Computed values

Crystal	Symmetry	System	Method	Number of N atoms inserted per formula unit
Mn3RuSi	P212121	element: N	the filling of voids (a learned potential's choice of filling)	1